{"formula": "amorphous ternary oxide containing indium and zinc in a mole ratio of 2 to 1", "case": "O atom (neighbours Zn at 2.01 Å (which has 4 O), In at 2.11 Å (5 O), In at 2.11 Å (6 O); 2.48 Å from the defect) at an O vacancy holding one H (charge -1; as H on metal; the missing O was bonded to 3 In and 1 Zn; nearest metals Zn at 1.8 Å, In at 1.8 Å, In at 2.2 Å, Zn at 2.9 Å and In at 3.2 Å)", "xc": "LAK ΔSCF on r2SCAN geometries", "remark": "not checked against measurements; a learned potential made the glass; it may ionize in a larger cell; metals trap two of the electrons, and in HSE06 such forms are almost never as stable as charge +1; without the cell's charged background, about 0.2 eV higher per unit of positive charge", "O 1s core-level binding energy shift relative to the O average in the defect-free film [eV]": -0.82}
{"formula": "InGaZnO4 (amorphous, low density, 4.75 g/cm³)", "case": "O atom (neighbours Ga at 1.92 Å (which has 3 O), Zn at 2.03 Å (4 O), In at 2.23 Å (5 O), In at 2.33 Å (5 O); 2.68 Å from the defect) at interstitial H (charge -1; as H on metal; nearest metals Ga at 1.6 Å, In at 2.2 Å, Zn at 3.5 Å, Zn at 3.8 Å and In at 4.0 Å)", "xc": "HSE06 ΔSCF on r2SCAN geometries", "remark": "not checked against measurements; a learned potential made the glass; usually not the lowest form at this charge; without the cell's charged background, about 0.2 eV higher per unit of positive charge", "O 1s core-level binding energy shift relative to the O average in the defect-free film [eV]": -0.07}
{"formula": "non-crystalline In–Ga–Zn oxide with [In]:[Ga]:[Zn] = 3:1:2", "case": "O atom (neighbours Zn at 1.95 Å (which has 4 O), Zn at 2.14 Å (4 O), In at 2.16 Å (5 O), In at 2.25 Å (5 O); 2.63 Å from the defect) at an O vacancy (charge 0; the missing O was bonded to 1 In and 3 Zn; nearest metals In at 1.7 Å, Zn at 2.0 Å, Zn at 2.3 Å, Zn at 2.5 Å and Zn at 3.4 Å)", "xc": "LAK ΔSCF on r2SCAN geometries", "remark": "not checked against measurements; a learned potential made the glass; it may ionize in a larger cell", "O 1s core-level binding energy shift relative to the O average in the defect-free film [eV]": -0.22}
{"formula": "clean monoclinic HfO2(-111) slab", "case": "O atom (bonded to N, and to Hf of the surface) of intact adsorbed N2O, coverage 0.76 per nm²", "xc": "PBEsol ΔSCF on r2SCAN+rVV10 geometries", "remark": "not checked against measurements; less sure, as electrons probably drifted into a level that the hole pulls down", "O 1s binding energy shift relative to O bonded to N in gas-phase N2O [eV]": -0.77}
{"formula": "amorphous SiO2 on monolayer MoS2", "case": "O atom (bonded to 1 Si at 1.54 Å; 0.0 Å from the defect's centre; 0.7 Å into the amorphous SiO2 from the interface) at an O dangling bond (backed by one Si) (charge -1; 0.7 Å into the amorphous SiO2 from the interface) in a stack", "xc": "r2SCAN ΔSCF on HSE06+D3(BJ) geometries", "remark": "atoms' shifts narrowly missed their lab check; one small model of the interface", "O 1s core-electron binding energy shift (ΔCEBE), zeroed at the interior average of the amorphous SiO2 film without the defect [eV]": -5.22}
{"formula": "α-quartz silicon(IV) oxide", "sg": "No. 154", "case": "complex formed by a substitutional Sn impurity at the Si site and a native O interstitial, charge 0, atom: O with 1 O at 1.52 Å, 1 Si at 1.66 Å and 1 Sn at 2.39 Å, bonded to the defect's own O", "xc": "HSE06 ΔSCF on r2SCAN geometries", "remark": "such values missed their lab check", "binding-energy shift of the O 1s photoemission peak from its position in the defect-free material [eV]": 1.13}
{"formula": "Si(001) with an overlayer of Al2O3", "case": "O atom (bonded to 4 Al at 1.79 to 2.14 Å; 3.9 Å into the amorphous Al2O3 from the interface) in a stack", "xc": "HSE06 ΔSCF", "remark": "atoms' shifts narrowly missed their lab check; one small model of the interface", "O 1s core-level shift with respect to the mean binding energy in the a-Al2O3 interior [eV]": -0.31}
{"formula": "non-crystalline In–Ga–Zn oxide with [In]:[Ga]:[Zn] = 4:1:1", "case": "O atom (neighbours In at 2.10 Å (which has 6 O), In at 2.11 Å (5 O), Zn at 2.14 Å (4 O), In at 2.18 Å (4 O); 2.7 Å from the defect) at an O vacancy (charge 0; the missing O was bonded to 3 In and 1 Zn; nearest metals Zn at 1.9 Å, In at 2.0 Å, In at 2.1 Å, In at 2.3 Å and In at 3.7 Å)", "xc": "LAK ΔSCF on r2SCAN geometries", "remark": "not checked against measurements; a learned potential made the glass; it may ionize in a larger cell", "O 1s core-level binding energy shift relative to the O average in the defect-free film [eV]": 0.09}
{"formula": "bare CoSi2(111), ending in a Si-Co-Si trilayer", "case": "O atom (bonded to C, and to Si of the surface) of intact adsorbed acetic acid, coverage 0.91 per nm²", "xc": "r2SCAN ΔSCF on r2SCAN+rVV10 geometries", "remark": "not checked against measurements; at best metastable, as a reacted form is lower", "O 1s BE shift (after adding the work function of the surface without adsorbates, reference: O attached to C in AcOH vapor) [eV]": 0.23, "initial-state term of ΔEB(O 1s) relative to O attached to C in AcOH gas, after adding the work function Φ of the adsorbate-free surface [eV]": 3.35, "core-hole screening part of the O 1s CLS relative to O bonded to C in an isolated AcOH molecule, with the pre-adsorption surface work function added to the binding energy [eV]": -3.12}
{"formula": "amorphous ternary oxide containing indium and gallium in a mole ratio of 1 to 2", "case": "O atom (of a hydroxyl; neighbours Ga at 1.92 Å (which has 5 O), Ga at 2.04 Å (5 O); H at 0.973 Å; 0.97 Å from the defect) at interstitial H (charge +1; as a hydroxyl; nearest metals Ga at 2.4 Å, Ga at 2.4 Å, Ga at 2.7 Å, Ga at 2.8 Å and Ga at 3.0 Å)", "xc": "r2SCAN ΔSCF", "remark": "a learned potential made the glass; includes a lasting rearrangement of the glass; without the cell's charged background, about 0.2 eV higher per unit of positive charge", "O 1s core-level binding energy shift relative to the O average in the defect-free film [eV]": 0.98}
{"formula": "anatase titanium(IV) oxide", "sg": "No. 141", "case": "substitutional Y impurity at the Ti site, charge -1, atom: O with 2 Ti at 1.91 to 1.93 Å and 1 Y at 2.24 Å, 2.2 Å from the defect", "xc": "PBEsol ΔSCF on r2SCAN geometries", "remark": "such values missed their lab check", "binding-energy shift of the O 1s photoemission peak from its position in the defect-free material [eV]": -0.31}
{"formula": "SiO2 on Si(110) (model 2)", "case": "O atom (bonded to 2 Si at 1.59 to 1.60 Å with an angle of 144°; 3.7 Å into the amorphous SiO2 from the interface) in a stack", "xc": "HSE06 ΔSCF", "remark": "atoms' shifts narrowly missed their lab check; one small model of the interface", "O 1s core-level shift with respect to the mean binding energy in the a-SiO2 interior [eV]": -0.18}
{"formula": "amorphous ternary oxide containing indium and gallium in a mole ratio of 1 to 1", "case": "O atom (of a hydroxyl; neighbours In at 2.17 Å (which has 6 O), In at 2.29 Å (7 O), In at 2.31 Å (5 O); H at 0.979 Å; 0.98 Å from the defect) at interstitial H (charge -1; as a hydroxyl; nearest metals In at 2.4 Å, Ga at 2.5 Å, In at 2.5 Å, In at 2.7 Å and Ga at 3.0 Å)", "xc": "LAK ΔSCF on r2SCAN geometries", "remark": "a learned potential made the glass; metals trap two of the electrons, and in HSE06 such forms are almost never as stable as charge +1; includes a lasting rearrangement of the glass; without the cell's charged background, about 0.2 eV higher per unit of positive charge", "O 1s core-level binding energy shift relative to the O average in the defect-free film [eV]": 0.52}
{"formula": "non-crystalline In–Ga–Zn oxide with [In]:[Ga]:[Zn] = 2:1:2", "case": "O atom (neighbours In at 2.03 Å (which has 4 O), In at 2.12 Å (5 O), In at 2.25 Å (5 O), In at 2.30 Å (6 O); 1.85 Å from the defect) at an O vacancy (charge +2; the missing O was bonded to 2 In and 1 Zn; nearest metals In at 2.3 Å, In at 2.4 Å, Zn at 2.8 Å, In at 2.8 Å and In at 3.1 Å)", "xc": "LAK ΔSCF on r2SCAN geometries", "remark": "not checked against measurements; a learned potential made the glass; without the cell's charged background, about 0.2 eV higher per unit of positive charge", "O 1s core-level binding energy shift relative to the O average in the defect-free film [eV]": 0.70}
{"formula": "non-crystalline In–Ga–Zn oxide with [In]:[Ga]:[Zn] = 1:3:2", "case": "hydroxyl's O at interstitial H (charge +1)", "xc": "HSE06 ΔSCF on r2SCAN geometries", "remark": "a learned potential made the glass; without the cell's charged background, about 0.2 eV higher per unit of positive charge", "ΔEB(O 1s) relative to the O average in the defect-free film (mean of 21 sites) [eV]": 1.52, "O 1s core-level binding energy shift relative to the O average in the defect-free film (minimum over 21 sites) [eV]": 0.86, "highest O 1s core-level shift among 21 sites, relative to the mean O 1s binding energy of the defect-free film [eV]": 2.35, "mean O 1s binding-energy shift of the 4 sites coordinated by 1 In and 1 Ga, referenced to the mean for O in the defect-free film [eV]": 1.44, "ΔEB(O 1s) relative to the O average in the defect-free film (mean of the 3 sites coordinated to 1 In, 1 Ga and 1 Zn) [eV]": 1.80, "mean O 1s binding-energy shift of the 3 sites coordinated by 1 In and 2 Zn, referenced to the mean for O in the defect-free film [eV]": 1.28}
{"formula": "bare Ir(111)", "case": "O atom (in Cl3MoO; bonded to Mo, and to Ir of the surface) of reacted MoOCl4 (split into Cl3MoO (on Ir) and Cl (on Ir)), coverage 0.98 per nm²", "xc": "r2SCAN ΔSCF on r2SCAN+rVV10 geometries", "remark": "not checked against measurements; other products may be lower", "O 1s BE shift (after adding the work function of the surface without adsorbates, reference: O attached to Mo in MoOCl4 vapor) [eV]": -3.42, "initial-state term of ΔEB(O 1s) relative to O attached to Mo in MoOCl4 gas, after adding the work function Φ of the adsorbate-free surface [eV]": -0.62, "core-hole screening part of the O 1s CLS relative to O bonded to Mo in an isolated MoOCl4 molecule, with the pre-adsorption surface work function added to the binding energy [eV]": -2.80}
{"formula": "monoclinic HfO2(001) sandwiched between TaN(001) electrodes", "case": "O atom (bonded to 3 Hf at 1.96 to 2.22 Å; 3.6 Å into the monoclinic HfO2(001) from the electrode's outer plane) in a stack", "xc": "LAK ΔSCF on r2SCAN geometries", "remark": "atoms' shifts narrowly missed their lab check; one small model of the interface; the stack has a lower, rebuilt form; the shift's zero is unsure by a few tenths of an eV", "ΔEB(O 1s) relative to the m-HfO2(001) average taken 3–5.5 Å from the metal electrode [eV]": 0.33}
{"formula": "a-HfO2 on a-In3GaZn2O8", "case": "O atom (bonded to 1 Ga at 1.80 Å, 1 Zn at 1.95 Å and 1 In at 2.14 Å; 3.0 Å from the defect's centre; 1.7 Å into the amorphous In3GaZn2O8 from the interface) at an O vacancy with added F (charge +1; 0.6 Å into the amorphous In3GaZn2O8 from the interface) in a stack", "xc": "HSE06 ΔSCF", "remark": "atoms' shifts narrowly missed their lab check; one small model of the interface; includes a wider rearrangement of the stack", "change in the same atom's O 1s binding energy on introducing the defect [eV]": -0.40}
{"formula": "HfSiO4 (hafnium(IV) silicate)", "sg": "No. 141", "case": "Si-on-Hf antisite defect, charge 0, atom: O with 1 Si at 1.59 Å and 1 Hf at 1.99 Å, 3.0 Å from the defect", "xc": "HSE06 ΔSCF on r2SCAN geometries", "remark": "such values missed their lab check", "binding-energy shift of the O 1s photoemission peak from its position in the defect-free material [eV]": -0.97}
{"formula": "bare Mo(110)", "case": "O atom (in C4H10AlO; bonded to C and Al, and to 2 Mo of the surface) of reacted AlMe2(OiPr) (split into C4H10AlO (on Mo) and CH3 (on Mo)), coverage 0.89 per nm²", "xc": "r2SCAN ΔSCF on r2SCAN+rVV10 geometries", "remark": "not checked against measurements; other products may be lower", "core-level O 1s binding-energy shift (relative to O bonded to C and Al in gaseous AlMe2(OiPr), after adding the adsorbate-free surface's work function) [eV]": -0.08, "initial-state part of the O 1s shift (relative to O bonded to C and Al in gaseous AlMe2(OiPr), after adding the adsorbate-free surface's work function) [eV]": 2.83, "final-state (screening) part of the O 1s shift (relative to O bonded to C and Al in gaseous AlMe2(OiPr), after adding the adsorbate-free surface's work function) [eV]": -2.91}
{"formula": "a-Al2O3 on a-SiO2", "case": "O atom (bonded to 2 Al at 1.69 to 1.70 Å with an angle of 129°; 1.2 Å into the amorphous Al2O3 from the interface) in a stack", "xc": "PBEsol ΔSCF on HSE06 geometries", "remark": "atoms' shifts narrowly missed their lab check; one small model of the interface", "O 1s core-level shift with respect to the mean binding energy in the a-Al2O3 interior [eV]": -1.05, "initial-state shift ΔEB of the O 1s level relative to its mean in the interior of the amorphous Al2O3 [eV]": -1.04, "ΔBE(O 1s) from final-state screening (vs. a-Al2O3 interior average) [eV]": -0.01}
{"formula": "amorphous HfO2 on amorphous InGaZnO4", "case": "O atom (bonded to 1 In at 2.10 Å and 2 Hf at 2.14 to 2.25 Å; 0.4 Å into the amorphous InGaZnO4 from the interface) in a stack", "xc": "r2SCAN ΔSCF on HSE06 geometries", "remark": "atoms' shifts narrowly missed their lab check; one small model of the interface", "O 1s core-level shift with respect to the mean binding energy in the a-InGaZnO4 interior [eV]": -1.46}
{"formula": "Al2O3 on As-terminated GaAs(001)", "case": "O atom (bonded to 2 Al at 1.69 to 1.72 Å with an angle of 122°; 3.7 Å into the amorphous Al2O3 from the interface) in a stack", "xc": "r2SCAN ΔSCF on HSE06 geometries", "remark": "atoms' shifts narrowly missed their lab check; one small model of the interface", "O 1s core-level shift with respect to the mean binding energy in the a-Al2O3 interior [eV]": -1.75}
{"formula": "clean Cu(111) surface", "case": "O atom (bonded to C and Hf; one of 2 alike) of intact adsorbed Hf(OMe)4, coverage 1.14 per nm²", "xc": "RPBE ΔSCF on r2SCAN+rVV10 geometries", "remark": "not checked against measurements; the hole is probably overscreened in this small cell; a charge-transfer final state, so the main line may lie higher", "core-level O 1s binding-energy shift (relative to O bonded to C and Hf in gaseous Hf(OMe)4, after adding the adsorbate-free surface's work function) [eV]": -0.88}
{"formula": "SiO2 on 4H-SiC(0001) and (000-1) (model 3)", "case": "O atom (bonded to 2 Si at 1.61 to 1.66 Å with an angle of 145°; 3.6 Å from the defect's centre; 1.6 Å into the amorphous SiO2 from the interface at the C face (000-1) of 4H-SiC) at interstitial C (charge 0; 0.4 Å into the amorphous SiO2 from the interface at the C face (000-1) of 4H-SiC) in a stack", "xc": "PBEsol ΔSCF on HSE06 geometries", "remark": "atoms' shifts narrowly missed their lab check; one small model of the interface; a lower structure may be missing", "O 1s core-electron binding energy shift (ΔCEBE), zeroed at the interior average of the amorphous SiO2 film without the defect [eV]": -1.23, "O 1s binding energy shift due to initial-state effects, relative to the line averaged over the interior of the amorphous SiO2 before the defect is introduced [eV]": -0.52, "O 1s final-state shift, referenced to the mean peak position in the interior of the pristine amorphous SiO2 [eV]": -0.71}
{"formula": "zircon-type ZrSiO4", "case": "substitutional P impurity at the Si site, charge +1, atom: O with 1 P at 1.54 Å and 2 Zr at 2.23 to 2.36 Å, 1.5 Å from the defect", "xc": "r2SCAN ΔSCF", "remark": "such values missed their lab check", "binding-energy shift of the O 1s photoemission peak from its position in the defect-free material [eV]": 1.37, "initial-state term of ΔEB(O 1s) (defective minus perfect crystal) [eV]": 1.18, "final-state contribution to the O 1s core-level shift relative to the perfect crystal [eV]": 0.19}
{"formula": "Si(100)-(2×1), with one OH and one H on each dimer, and every OH on the same side of the row", "case": "O atom (in C2HF3O2; bonded to C, and to Si of the surface) of reacted CF3COOH (inserted into a surface Si-Si bond), coverage 0.85 per nm²", "xc": "PBEsol ΔSCF on r2SCAN+rVV10 geometries", "remark": "not checked against measurements; other products may be lower", "O 1s binding energy shift relative to O bonded to C in gas-phase CF3COOH [eV]": -2.89}
{"formula": "non-crystalline In–Ga–Zn oxide with [In]:[Ga]:[Zn] = 2:1:1", "case": "O atom (of a hydroxyl; neighbours Ga at 1.87 Å (which has 4 O), In at 2.15 Å (4 O); H at 1.007 Å; 1.01 Å from the defect) at an O vacancy holding two H (charge +2; as one H on metal and a hydroxyl; the missing O was bonded to 1 In, 1 Ga and 2 Zn; nearest metals In at 1.8 Å, Zn at 2.0 Å, Zn at 2.2 Å, Ga at 2.4 Å and Zn at 3.6 Å)", "xc": "HSE06 ΔSCF on r2SCAN geometries", "remark": "a learned potential made the glass; without the cell's charged background, about 0.2 eV higher per unit of positive charge", "O 1s core-level binding energy shift relative to the O average in the defect-free film [eV]": 2.09}
{"formula": "GeO2 on Ge(001) (model 2)", "case": "O atom (bonded to 2 Ge at 1.75 Å with an angle of 132°; 3.6 Å from the defect's centre; 1.0 Å into the Ge from the interface) at a Ge dangling bond (backed by two O and one Ge) (charge -1; 1.5 Å into the amorphous GeO2 from the interface) in a stack", "xc": "HSE06 ΔSCF", "remark": "atoms' shifts narrowly missed their lab check; one small model of the interface; includes this model's interface dipole", "O 1s core-electron binding energy shift (ΔCEBE), zeroed at the interior average of the amorphous GeO2 film without the defect [eV]": -1.58}
{"formula": "amorphous In-Ga-Zn oxide (In:Ga:Zn = 1:1:2)", "case": "O atom (neighbours Ga at 1.80 Å (which has 4 O), Zn at 1.87 Å (4 O), In at 2.14 Å (6 O)), defect-free, quenched sample 4", "xc": "r2SCAN ΔSCF", "remark": "not checked against measurements; a learned potential made the glass", "O 1s core-level binding energy shift relative to the O average in the defect-free film [eV]": 0.20}
{"formula": "clean Ru(0001) surface", "case": "O atom (bonded to C and Si) of intact adsorbed Si(OEt)4, coverage 0.99 per nm²", "xc": "r2SCAN ΔSCF on r2SCAN+rVV10 geometries", "remark": "not checked against measurements; the hole is probably overscreened in this small cell; a charge-transfer final state, so the main line may lie higher", "core-level O 1s binding-energy shift (relative to O bonded to C and Si in gaseous Si(OEt)4, after adding the adsorbate-free surface's work function) [eV]": 1.23, "final-state (screening) part of the O 1s shift (relative to O bonded to C and Si in gaseous Si(OEt)4, after adding the adsorbate-free surface's work function) [eV]": -1.44}
{"formula": "a-HfO2/1L-MoS2 heterostructure", "case": "O atom (bonded to 3 Hf at 1.98 to 2.23 Å; 1.4 Å from the defect's centre; 4.5 Å into the amorphous HfO2 from the interface) at interstitial H (charge +1; 3.7 Å into the amorphous HfO2 from the interface) in a stack", "xc": "PBEsol ΔSCF on HSE06+D3(BJ) geometries", "remark": "atoms' shifts narrowly missed their lab check; one small model of the interface", "O 1s core-electron binding energy shift (ΔCEBE), zeroed at the interior average of the amorphous HfO2 film without the defect [eV]": 0.46, "O 1s binding energy shift due to initial-state effects, relative to the line averaged over the interior of the amorphous HfO2 before the defect is introduced [eV]": 0.35, "O 1s final-state shift, referenced to the mean peak position in the interior of the pristine amorphous HfO2 [eV]": 0.11}